Computed values

Compound, Space group, Functional, net magnetization [μ_B/atom]
LaBi3Fe4O12, Pm, r2SCAN, 0.00
tetragonal As2Cl4F6, "P4/n, No. 85", r2SCAN+D4, 0.00
hexagonal Ni2SbTe2, "P6_3/mmc, No. 194", r2SCAN+rVV10, 0.00
monoclinic Cu2BaCl6, "P2_1, No. 4", r2SCAN+rVV10, 0.00